## Si4 slab terminated by Cl on the first face and NC on the opposite face, with +1% strain and 24.5×10¹² holes/cm²
DFT-r2SCAN results
Stark shift of the gap: -33 meV

## H|Si5|H at +1.5% strain with 12×10¹² holes per cm²
Our DFT code (LDA, rigid bands) results
Stark shift of the gap: -47 meV
gate voltage: -1.40 V
capacitance-equivalent thickness: 1.84 nm

## H|Ge1Si1|Cl at +2.5% strain with 5×10¹² electrons per cm²
VASP (PBE, rigid bands) results
Stark shift of the gap: 2 meV

## H|Si4|CH3 at +1% strain with 17×10¹² electrons per cm²
Our DFT code (LDA, rigid bands) results
Stark shift of the gap: -41 meV
gate voltage: 1.79 V
capacitance-equivalent thickness: 1.76 nm

## CN|Ge2Si1|H at −0.48% strain with 6×10¹² holes per cm²
VASP (PBE, rigid bands) results
Stark shift of the gap: 71 meV
gate voltage: -4.54 V
capacitance-equivalent thickness: 1.87 nm

## Br|Ge4Si2|Br at −3% strain with 20×10¹² electrons per cm²
Our DFT code (LDA, rigid bands) results
Stark shift of the gap: 182 meV
capacitance-equivalent thickness: 1.51 nm

## H|Si2Ge1|H at +2% strain with 12×10¹² electrons per cm²
Quantum ESPRESSO (PBE, charged gate) results
Stark shift of the gap: -93 meV
capacitance-equivalent thickness: 1.70 nm

## H|Ge1Si2|CN at +2% strain with 11.5×10¹² electrons per cm²
Quantum ESPRESSO (PBE, charged gate) results
Stark shift of the gap: 74 meV
gate voltage: 1.66 V
capacitance-equivalent thickness: 1.74 nm

## H|Si5|H at +1.5% strain with 12×10¹² electrons per cm²
VASP (PBE, rigid bands) results
Stark shift of the gap: -53 meV
gate voltage: 1.68 V
capacitance-equivalent thickness: 1.84 nm

## CN|Si1Ge1|F with 15×10¹² electrons per cm²
Our DFT code (LDA, rigid bands) results
Stark shift of the gap: -31 meV